DFT results

compound & space group & functional & volume [Å³ per atom] \\
\hline
orthorhombic LiMgCdIn & Pmn2$_1$, orthorhombic & r²SCAN & 20.4 \\
CaSiF6 & R-3m & r²SCAN & 10.7 \\
trigonal Pb$_2$Sn & P$\bar{3}$m1, trigonal & r²SCAN & 30.1 \\
NaHo3Ni4B16 & I-4m2 & PBEsol & 9.8 \\
rhombohedral Hg$_3$In$_2$Se$_6$ & R3, rhombohedral & r2SCAN+rVV10 & 28.8 \\
hexagonal Cr$_2$SeCl$_2$ & P6$_3$/mmc, hexagonal & r2SCAN+rVV10 & 20.6 \\
InAlSiS4 & Fdd2 & r²SCAN & 25.1 \\
monoclinic ordered Cs$_{0.5}$Na$_{0.5}$SbSe$_2$ & P2/c, monoclinic & r2SCAN+rVV10 & 32.7 \\